HSE06-D3(BJ)//r²SCAN+rVV10 predicts that the etch step (*Si)2(*SiCl)SiCl + HCl(g) → (*Si)(*SiCl)SiCl2 + *SiH (HCl breaking the Si-Si back bond; doped with As; As in place of a subsurface Si, two bonds from the site) on dimerized Si(100)-(2×1) with one terminal Si-Cl bond per dimer atom (1.18 nm² cell) (remark: not checked against measurements; a state is metallic, and so sensitive to the k-mesh; its electronic state is in doubt) has an adsorption energy before reaction (negative if bound) of -0.16 eV and a reaction energy (from the separated reactants to the product, at the best site found) of 0.21 eV.
ωB97M-V//r²SCAN+rVV10 predicts that the reaction O-Co(iPr-amd)* + N2H4 → O-Co(NHNH2)* + HiPr-amd (co-reactant's ligand exchange; following O-H* + Co(iPr-amd)2 → O-Co(iPr-amd)* + HiPr-amd; the grafted Co is bonded to one O and one OH of the surface; iPr-amd = N,N'-diisopropylacetamidinato) on α-cristobalite SiO2(101) terminated by 4.9 non-geminal single silanol groups per nm² (1.63 nm² cell) (remark: not checked against measurements; the reference surface isn't in its lowest form; the reference surface relaxed to a lower form) has an adsorption energy before reaction (negative if bound) of -1.30 eV, a reaction energy (from the separated reactants to the separated products) of 0.81 eV, a reaction energy (from the separated reactants to the separated products, at the best site found) of 0.61 eV, a reaction energy (from the separated reactants to the adsorbed products, before desorption) of -1.03 eV and a desorption energy of the gaseous product of 1.83 eV.
HSE06-D3(BJ)//r²SCAN+rVV10 gives the etch step (*Ge)GeH2Cl + HCl(g) → *GeH + GeH2Cl2(g) (HCl breaking the last Ge-Ge back bond) on Ge(111):H (1 H per top Ge) (1.25 nm² cell) (remark: not checked against measurements) an adsorption energy before reaction (negative if bound) of -0.27 eV, a reaction energy (from the separated reactants to the separated products) of 0.17 eV, a reaction energy (from the separated reactants to the adsorbed products, before desorption) of -0.18 eV and a desorption energy of the gaseous product of 0.35 eV.
RPBE//r²SCAN+rVV10 gives the ligand transfer F* + SiCl(CH3)3 → Cl* + SiF(CH3)3, which hands Cl to a top Si atom (originally bonded to 3 N and 1 F) on β-phase Si3N4(0001) with surface densities of 6.0 nm⁻² for fluorine and 6.0 nm⁻² for NH (1.50 nm² cell) (remark: not checked against measurements) an adsorption energy before reaction (negative if bound) of 0.23 eV, a reaction energy (from the separated reactants to the separated products) of 0.35 eV, a reaction energy (from the separated reactants to the adsorbed products, before desorption) of 0.63 eV and a desorption energy of the gaseous product of -0.28 eV.